HISS predicts that a nanosheet of CBiO3 in R-3m (layer count 1) has a calculated smallest direct gap of 3.736 eV. r²SCAN gives the (101) surface of MgSc5Pt4 in P4/mmm (9.8 Å film) a density of states within about 0.2 eV of the Fermi level of 0.749 states/eV per atom. HSE gives a neutral Ni-site vacancy in YNiSi in I4_1md (30-site supercell, all Δμ = 0 relative to the elemental phases) (remark: doubtful: it includes the strain energy of another functional's geometry) a formation energy of 1.74 eV. GGA-PBEsol gives SrAu2SiTe3Se in P1 (remark: doubtful: two programs disagree under PBEsol) a transverse speed of sound in a polycrystal of 1.095 km/s and an elastic Debye temperature of 119.1 K. GAM predicts that Ge incorporated on the Al sublattice in Ag2AlTeSe4 in P1 (1 of 4 replaced) (remark: doubtful: it includes the strain energy of another functional's geometry) has a substitution energy of -0.20 eV. HSE predicts that the RhCo3(311) surface in Pm-3m (slab thickness = 6.5 Å) has a magnetic moment of 1.79 μB/atom. HSE predicts that the AgInSe2(11-20) surface in R-3m (slab thickness = 3.9 Å) has a calculated band gap of 3.30 eV. Experimentally, bulk AgInSe2 (chalcopyrite, I-42d) has a band gap of 1.2 eV (direct). vdW-DF3-opt1 predicts that MgLa4Zn3 in Pmmm has a density of states within about 0.4 eV of the Fermi level of 0.985 states/eV per atom. LDA gives a sheet of In2GaTeSe2 in Cm (1 layer) (remark: doubtful) an electron affinity of 4.35 eV. PBEsol+SOC gives Mg2MnCl6 in C2/m a magnetic moment of 0.56 μB/atom. rVV10 gives a nanosheet of Ga6Se5S in Cm (layer count 1) (remark: doubtful) an electron affinity of 4.34 eV. HSE gives the MgMnF4(010) surface in C2/c (slab thickness = 10.8 Å) a surface energy of 0.33 J/m2. r²SCAN gives MgCdSe2 in I-42d a hole mass (harmonic mean over directions) of 0.428 m_e, a shear modulus (Hill average) of 16.38 GPa, a Young's modulus (Hill average) of 44.33 GPa, an elastic constant C11 of 62.46 GPa, an elastic constant C12 of 44.12 GPa and an elastic constant C13 of 44.17 GPa. GGA-PBEsol gives ScAl2B3N6 in P31m a highest zone-centre vibration of the computed cell of 1052 cm⁻¹. HSEsol predicts that Cr substituting for Cu (next to 4 Al and 4 Cu) in beta1-Cu3Al in Fm-3m (1 in 24) (remark: doubtful) has a net spin moment of the cell of 3.967 μB. r²SCAN gives Ga substituting for Sn in Mg3Au4Sn in Im-3m (1 in 4) a substitution energy of -0.56 eV. r2SCAN+SOC predicts that the Cs2Cu2SSe(010) surface in Amm2 (slab thickness = 10.7 Å) (remark: doubtful: it includes the strain energy of another functional's geometry) has a surface energy of 0.26 J/m2. HSE gives Pt4Cu2InGa in I4/mmm a volume of 14.8 Å³/atom. SevenNet-l3i5 (machine-learned potential) gives the (110) surface of Nb4Mo in I4/m (10.3 Å film) a surface energy of 2.25 J/m2. LDA gives Mg3ZnAg2F10 in Cm a volume of 12.0 Å³/atom. optB88-vdW gives the Nb5SiAs2(101) surface in I4/mcm (slab thickness = 11.4 Å) (remark: doubtful: it includes the strain energy of another functional's geometry) a surface energy of 1.88 J/m2. r²SCAN gives the Hf2B3(100) surface in Cmcm (slab thickness = 6.9 Å) a surface energy of 3.63 J/m2. rev-vdW-DF2 gives a (100) slab of Mg4PdAl (approx. thickness 10 Å, Ag instead of the outermost Mg) a work function of 4.59 eV. SevenNet-0 (machine-learned potential) gives the Zr4AuAs(101) surface in P4/mcc (slab thickness = 4.2 Å) a surface energy of 1.32 J/m2. HSE gives InGa2BAs4 in Cm a calculated smallest direct gap of 0.660 eV. N12 predicts that a (001) slab of Au6Cu5In (t_film ≈ 13 Å, surface ∥ parent {110}_cubic, outermost Au → Ag) has a work function of 4.31 eV. r²SCAN gives Hg incorporated on the Al sublattice (next to 8 Al and 4 Ti) in Ti2AgAl5 in P4/mmm (1 of 20 replaced) a lattice constant a of 4.036 Å, a lattice constant c of 7.805 Å, a mean distance from the doped site to its 12 nearest neighbours of 2.879 Å and a change in volume per atom of 0.825 %. TM predicts that Pb incorporated on the Ta sublattice in Ta2Nb3Ru5 in P2/m (1 of 6 replaced) has a density of states within about 0.4 eV of the Fermi level of 0.614 states/eV per atom. GGA-PBEsol gives In incorporated on the Au sublattice (site 3 of 4) in Au4Ga3Sb3 in P3m1 (1 of 12 replaced) a density of states within about 0.4 eV of the Fermi level of 0.373 states/eV per atom. r²SCAN predicts that a neutral Nb-on-Ru antisite (next to 8 Nb and 6 Ru) in Nb4Ru5Zn in P4/mmm (40-atom cell) has a mean outward shift of the defect site's first shell of neighbours of 0.004 Å and a largest shift of a host atom of 0.071 Å. HSE gives Al incorporated on the Si sublattice (site 4 of 4) in Ti3Si4C7 in R3m (8.33% Al doping) a calculated widest gap near the Fermi level of 1.064 eV and a calculated gap between filled and empty levels of 0.000 eV. r²SCAN predicts that the Sr2CoReO6(010) surface in P2_1/c (slab thickness = 11.0 Å) (remark: not the ground state; doubtful) has a largest spin moment on one atom of 2.490 μB.